Computed values

Calculations on a neutral Nb-on-W antisite (site 1 of 2) in TaNbW2Se8 in Pmm2 (24-atom cell, from the pure elements) with DFT (PBE) (remark: doubtful: it includes the strain energy of another functional's geometry) yield a formation energy of -0.86 eV. Calculations on Ba$_\text{Na}^{×}$ in ordered Na$_{0.5}$Li$_{0.5}$Ba$_{0.75}$Sr$_{0.25}$H$_3$ in #115 (40-site supercell, all Δμ = 0 relative to the elemental phases) with DFT-LDA (remark: doubtful: it includes the strain energy of another functional's geometry) yield a formation energy of 1.58 eV. Calculations on a (100) slab of NiZnAl$_4$ in #97 (film 15.1 angstroms in thickness) with r2SCAN meta-GGA yield a calculated bandgap energy of 0.00 eV. With PBE+D3(BJ), we obtain for Br$_\text{S}$ in Sb$_2$STe$_2$ in #160 (1 out of 7) a calculated largest eigenvalue gap in the neighborhood of the Fermi level of 0.433 eV and a calculated energy gap between occupied and unoccupied states of 0.000 eV. Calculations on C$_\text{Ge}^{×}$ (next to 1 C) in Si$_6$Ge$_3$CSn$_2$ in #1 (cell size N$_{atoms}$ = 36) with DFT (PBEsol) (remark: doubtful: the result may have an error that comes from the set-up or the analysis) yield a mean outward displacement of first-shell atoms from the defect site of -0.439 Å. Calculations on F substituting for O (site 1 of 4) in SrPbGeO4 in P212121 (1 in 16) with DFT (PBE) yield an energy of substitution of 0.34 eV. With DFT (PBE), we obtain for V$_\text{S}^{×}$ in NiS (nickel(II) sulfide) in #131 (supercell of 32 atoms, under sulfur-rich conditions) a formation energy of 2.40 eV. With HSEsol, we obtain for ordered In$_{0.5}$Ga$_{0.5}$S$_{0.25}$Se$_{0.75}$ in #156 (at a (0001) biaxial strain of -0.5%) a calculated largest eigenvalue gap in the neighborhood of the Fermi level of 1.300 eV and a calculated energy gap between occupied and unoccupied states of 1.300 eV.